Calculated properties

1. Ga$_2$YN$_3$ (Cm), at 5 GPa: GGA-PBEsol cell volume per atom 12.9 Å³/atom
2. SnZnO$_3$ (R32), -3.6% biaxial strain in the (0001) plane: GGA-PBE directionally averaged hole effective mass (harmonic mean) 1.509 m_0, avg. in-plane stress (+ = tension) -11.93 GPa